DFT results

HISS run on MnPt8 [I4/mmm, #139], +2.25% [100]/[001] shear strain finished: density of electronic states g(E) within roughly 0.2 eV on either side of the Fermi level = 0.409 states/eV per atom, near-EF spin polarization = -16.29 %, highest spin moment of any atom = 4.383 Bohr magnetons
r2SCAN run on CaInN [P4/nmm, #129] finished: density of electronic states g(E) within roughly 0.2 eV on either side of the Fermi level = 0.118 states/eV per atom
r2SCAN run on Mg2LaZn2 [I4/mmm] finished: density of electronic states g(E) within roughly 0.2 eV on either side of the Fermi level = 0.780 states/eV per atom
LAK run on MoSi2V [P2/m, #10] finished: density of electronic states g(E) within roughly 0.2 eV on either side of the Fermi level = 0.627 states/eV per atom, mean Fermi velocity ⟨vF⟩ = 5.594 10⁵ m/s